According to r2SCAN+D4, WTeS in P6$_3$mc has a theoretical minimum vertical gap of the isolated monolayer minus its band gap of 0.34 eV, an IP of the freestanding monolayer of 5.15 eV, a vacuum level offset ΔE$_{vac}$ between the two sides of an isolated layer of 1.48 eV, a theoretical bulk-to-monolayer band-gap widening of 0.58 eV and an isolated-layer net areal moment density m/A of 0 μB per nm². At the rev-vdW-DF2 level, FeOCl-type titanium nitride bromide shows a theoretical minimum vertical gap of the isolated monolayer minus its band gap of 0.00 eV, an IP of the freestanding monolayer of 6.43 eV, a vacuum level offset ΔE$_{vac}$ between the two sides of an isolated layer of 0.00 eV, a theoretical bulk-to-monolayer band-gap widening of 0.00 eV and an isolated-layer net areal moment density m/A of 0 μB per nm². At the rev-vdW-DF2 level, Si$_2$O$_3$Br$_2$ in C2 shows a theoretical minimum vertical gap of the isolated monolayer minus its band gap of 0.00 eV, an IP of the freestanding monolayer of 7.59 eV, a vacuum level offset ΔE$_{vac}$ between the two sides of an isolated layer of 0.00 eV, a theoretical bulk-to-monolayer band-gap widening of 0.43 eV and an isolated-layer net areal moment density m/A of 0 μB per nm². At the r2SCAN+rVV10 level, Pb$_3$Bi$_2$Sn$_3$S$_9$ in R3m shows a theoretical minimum vertical gap of the isolated monolayer minus its band gap of 0.01 eV, an IP of the freestanding monolayer of 5.58 eV, a vacuum level offset ΔE$_{vac}$ between the two sides of an isolated layer of 0.01 eV, a theoretical bulk-to-monolayer band-gap widening of 0.04 eV and an isolated-layer net areal moment density m/A of 0 μB per nm². At the r2SCAN+rVV10 level, PdSeS in Cc shows a theoretical minimum vertical gap of the isolated monolayer minus its band gap of 0.20 eV, an IP of the freestanding monolayer of 5.70 eV, a vacuum level offset ΔE$_{vac}$ between the two sides of an isolated layer of 0.37 eV, a theoretical bulk-to-monolayer band-gap widening of 0.49 eV and an isolated-layer net areal moment density m/A of 0 μB per nm². At the r2SCAN+rVV10 level, β-hafnium nitride bromide in R$\bar{3}$m shows a theoretical minimum vertical gap of the isolated monolayer minus its band gap of 0.42 eV, an IP of the freestanding monolayer of 6.55 eV, a vacuum level offset ΔE$_{vac}$ between the two sides of an isolated layer of 0.00 eV, a theoretical bulk-to-monolayer band-gap widening of 0.22 eV and an isolated-layer net areal moment density m/A of 0 μB per nm². At the rev-vdW-DF2 level, TlAuO in Cmmm shows a theoretical minimum vertical gap of the isolated monolayer minus its band gap of 0.22 eV, an IP of the freestanding monolayer of 4.62 eV, a vacuum level offset ΔE$_{vac}$ between the two sides of an isolated layer of 0.00 eV, a theoretical bulk-to-monolayer band-gap widening of 1.03 eV and an isolated-layer net areal moment density m/A of 0 μB per nm². According to vdW-DF-cx, Bi$_2$Ge$_2$Te$_5$ in P3m1 has a theoretical minimum vertical gap of the isolated monolayer minus its band gap of 0.15 eV, an IP of the freestanding monolayer of 4.77 eV, a vacuum level offset ΔE$_{vac}$ between the two sides of an isolated layer of 0.90 eV, a theoretical bulk-to-monolayer band-gap widening of -0.05 eV and an isolated-layer net areal moment density m/A of 0 μB per nm².